Computed values

When WAg (space group Pm-3m) is calculated with r2SCAN, the average DOS within approximately ±0.2 eV of the Fermi level is 1.177 states/eV per atom and the average Fermi velocity is 3.902 10⁵ m/s.
When BaO6PbSnSr (space group Pmm2) is calculated with PBE, the average DOS within approximately ±0.2 eV of the Fermi level is 0.051 states/eV per atom.
When AlB4Cr3 (space group Pmmm) (+3% [010] uniaxial strain) is calculated with PBE, the average DOS within approximately ±0.2 eV of the Fermi level is 0.488 states/eV per atom.
When Au3Cd2 (space group C2/m) is calculated with PBE, the average DOS within approximately ±0.2 eV of the Fermi level is 0.259 states/eV per atom.